Simulation summary

Compound	Space group	System	Functional	Remark	Result
wurtzite H4NF	-	+6.75% shear strain between [1-100] and [0001]	GGA-PBE	-	avg. NN distance r_NN 1.151 Å; shortest F–X distance (X in the first shell) 1.651 Å; maximum first-shell bond length around fluorine 1.686 Å
CaCO3	Pnma	+2% uniaxial strain along [001], other dimensions held	GGA-PBE	-	avg. NN distance r_NN 1.519 Å; shortest Ca–X distance (X in the first shell) 2.401 Å; maximum first-shell bond length around calcium 2.417 Å
Hf3SnO8	Amm2	+3.6% biaxial strain in the (001) plane, other dimensions held	DFT-LDA	-	avg. NN distance r_NN 2.064 Å; shortest Sn–X distance (X in the first shell) 2.058 Å; maximum first-shell bond length around tin 2.111 Å
Ga7P6As	R3m	+4.5% shear strain between [0001] and [1-100]	GGA-PBE	-	avg. NN distance r_NN 2.380 Å; shortest P–X distance (X in the first shell) 2.377 Å; maximum first-shell bond length around phosphorus 2.402 Å
Li2TaVO6	R-3	on the lattice of Li2TaNbO6	GGA-PBE	-	avg. NN distance r_NN 1.967 Å; V-site bond length averaged over the 6 nearest neighbours 1.914 Å
Al2SeS	Pmn21	+1% uniaxial strain along [001], other dimensions held	GGA-PBE	-	avg. NN distance r_NN 2.359 Å; shortest Se–X distance (X in the first shell) 2.438 Å; maximum first-shell bond length around selenium 2.487 Å
LiV2O4	P21/m	-4.5% uniaxial strain along [001], other dimensions held	GGA-PBE	-	avg. NN distance r_NN 1.906 Å; shortest O–X distance (X in the first shell) 1.825 Å; maximum first-shell bond length around oxygen 2.099 Å
K2VNbO6	Fm-3m	on the lattice of K2TaNbO6	GGA-PBE	-	avg. NN distance r_NN 2.151 Å; V-site bond length averaged over the 6 nearest neighbours 1.966 Å
In2PAs	R3m	+3% uniaxial strain along [11-20], other dimensions held	GGA-PBEsol	-	avg. NN distance r_NN 2.592 Å; shortest In–X distance (X in the first shell) 2.563 Å; maximum first-shell bond length around indium 2.651 Å
3R-CuInO2	-	+1.6% biaxial strain in the (11-20) plane, other dimensions held	GGA-PBEsol	-	avg. NN distance r_NN 1.938 Å; shortest In–X distance (X in the first shell) 2.204 Å; maximum first-shell bond length around indium 2.219 Å
WMoTe4	P-6m2	+2.4% shear strain between [1-100] and [0001]	rev-vdW-DF2	-	avg. NN distance r_NN 2.731 Å; shortest Mo–X distance (X in the first shell) 2.728 Å; maximum first-shell bond length around molybdenum 2.734 Å
Hf2ZrCr2N5	R3m	+1.5% biaxial strain in the (0001) plane, other dimensions held	GGA-PBEsol	-	avg. NN distance r_NN 2.171 Å; shortest Zr–X distance (X in the first shell) 2.251 Å; maximum first-shell bond length around zirconium 2.292 Å
W3MoO12	P4mm	+1.5% biaxial strain in the (001) plane, other dimensions held	GGA-PBEsol	-	avg. NN distance r_NN 1.841 Å; shortest Mo–X distance (X in the first shell) 1.739 Å; maximum first-shell bond length around molybdenum 1.918 Å
In7NP6	Imm2	+1.2% shear strain between [010] and [001]	GGA-PBEsol	-	avg. NN distance r_NN 2.435 Å; shortest In–X distance (X in the first shell) 2.187 Å; maximum first-shell bond length around indium 2.572 Å
BiPO4	Pbcn	on the lattice of BiVO4	GGA-PBE	-	avg. NN distance r_NN 1.717 Å; P-site bond length averaged over the 4 nearest neighbours 1.574 Å
In2Al3As4Sb	R3m	+1.6% uniaxial strain along [11-20], other dimensions held	GGA-PBEsol	-	avg. NN distance r_NN 2.516 Å; shortest Al–X distance (X in the first shell) 2.456 Å; maximum first-shell bond length around aluminum 2.632 Å
NiO	-	nanosheet, +1.5% biaxial strain in its plane	GGA-PBEsol	-	avg. NN distance r_NN 1.915 Å; out-of-plane distance between the outermost atoms 0.000 Å; shortest O–X distance (X in the first shell) 1.915 Å; maximum first-shell bond length around oxygen 1.915 Å
MnFePtNi	Pmmm	+2% biaxial strain in the (100) plane, other dimensions held	GGA-PBEsol	not the ground state	avg. NN distance r_NN 2.591 Å; shortest Fe–X distance (X in the first shell) 2.591 Å; maximum first-shell bond length around iron 2.633 Å
CaF2-type CoSi2	-	+3% shear strain between [001] and [110]	GGA-PBE	-	avg. NN distance r_NN 2.307 Å; shortest Co–X distance (X in the first shell) 2.307 Å; maximum first-shell bond length around cobalt 2.333 Å
InGaS2	P-6m2	+4.5% biaxial strain in the (0001) plane, other dimensions held	PBE+D3(BJ)	-	avg. NN distance r_NN 2.490 Å; shortest In–X distance (X in the first shell) 2.540 Å; maximum first-shell bond length around indium 2.810 Å
ZnGa2Te4	I-4	on the lattice of CdGa2Te4	GGA-PBE	-	avg. NN distance r_NN 2.701 Å; Zn-site bond length averaged over the 4 nearest neighbours 2.737 Å
Zn3SSe2	Cmc21	-4.5% biaxial strain in the (100) plane, other dimensions held	r²SCAN	-	avg. NN distance r_NN 2.304 Å; shortest S–X distance (X in the first shell) 2.265 Å; maximum first-shell bond length around sulfur 2.273 Å
LiAl2	Fm-3m	on the lattice of AuAl2	r²SCAN	-	avg. NN distance r_NN 2.600 Å; Li-site bond length averaged over the 8 nearest neighbours 2.600 Å
PtSSe	-	nanosheet, +1% biaxial strain in its plane	GGA-PBEsol	-	avg. NN distance r_NN 2.436 Å; out-of-plane distance between the outermost atoms 2.483 Å; shortest Pt–X distance (X in the first shell) 2.414 Å; maximum first-shell bond length around platinum 2.480 Å
YScGa2O6	P21/c	on the lattice of YScAl2O6	GGA-PBEsol	-	avg. NN distance r_NN 1.890 Å; Ga-site bond length averaged over the 4 nearest neighbours 1.878 Å
Ta2O5	Cmmm	+2% uniaxial strain along [010], other dimensions held	GGA-PBE	-	avg. NN distance r_NN 1.958 Å; shortest Ta–X distance (X in the first shell) 1.933 Å; maximum first-shell bond length around tantalum 2.280 Å
Ag2O	Fm-3m	on the lattice of Na2O	GGA-PBEsol	-	avg. NN distance r_NN 2.394 Å; Ag-site bond length averaged over the 4 nearest neighbours 2.394 Å
MnSe	P63/mmc	+1% uniaxial strain along [0001], other dimensions held	GGA-PBEsol	-	avg. NN distance r_NN 2.616 Å; shortest Se–X distance (X in the first shell) 2.616 Å; maximum first-shell bond length around selenium 2.616 Å
A15 Cr3Si	-	+4.5% shear strain between [110] and [001]	GGA-PBEsol	-	avg. NN distance r_NN 2.291 Å; shortest Si–X distance (X in the first shell) 2.467 Å; maximum first-shell bond length around silicon 2.525 Å
Y3Sc2InN6	Pm	+1.8% shear strain between [100] and [010]	GGA-PBEsol	-	avg. NN distance r_NN 2.285 Å; shortest Sc–X distance (X in the first shell) 2.235 Å; maximum first-shell bond length around scandium 2.374 Å
Bi2Te2Se	-	nanosheet, -2% biaxial strain in its plane	GGA-PBEsol	-	avg. NN distance r_NN 3.021 Å; out-of-plane distance between the outermost atoms 7.364 Å; shortest Bi–X distance (X in the first shell) 3.012 Å; maximum first-shell bond length around bismuth 3.057 Å
GaS	-	nanosheet, +1.6% uniaxial strain in its plane, at right angles to a shortest lattice vector, other dimensions held	GGA-PBE	-	avg. NN distance r_NN 2.363 Å; out-of-plane distance between the outermost atoms 4.619 Å; shortest S–X distance (X in the first shell) 2.363 Å; maximum first-shell bond length around sulfur 2.374 Å